Crystal; Symmetry; System; Method; Calculated smallest direct gap [eV]; experiment
carborundum; Imm2, No. 44; at 10 GPa; HSE06; 2.510; SiC (3C, F-43m) at ambient pressure: smallest direct gap 6.0 eV (298 K)
hexagonal Ge₂Bi₂Te₅; -; -; evGW0@PBEsol; 0.943; -